- an adlayer of CH on Si-terminated C54-TiSi2(111), 1.36 nm² cell: RPBE//rev-vdW-DF2 (remark: not checked against measurements; the surface itself rearranges) mean reaction energy per adsorbate for forming the adlayer from CH4(g) and H2(g), at 5.1 nm⁻² 1.56 eV, mean reaction energy per adsorbate for forming the adlayer from CH4(g) and H2(g), at 8.8 nm⁻² 1.72 eV, mean reaction energy per adsorbate for forming the adlayer from CH4(g) and H2(g), at 11.0 nm⁻² 1.81 eV, mean reaction energy per adsorbate for forming the adlayer from CH4(g) and H2(g), at 11.7 nm⁻² 1.96 eV